DFT results

We ran PBEsol+DMFT on TaMo2WTe8 [Imm2] and found that its calculated Eg is 0.0 eV. We ran HSE06+D3 on CH4N2Se [P-42_1m] (+2% (001) biaxial strain) and found that its calculated Eg is 4.5 eV. We ran r2SCAN on FePt2Ga [I4/mmm] (-2% uniaxial strain along [001]) and found that its calculated Eg is 0.0 eV. We ran r2SCAN+SOC on Hf2Te [C2/m] (+1% biaxial strain in the (001) plane) and found that its calculated Eg is 0.0 eV.